DFT results

Q: What does HSE06 at r²SCAN's lattice give for a carbon-on-silicon antisite next to a substitutional gallium impurity at the silicon site in 4H-silicon carbide (4H, q = 0, Cs symmetry)?
A: The shortest C–C bond length at the defect is 1.601 angstrom.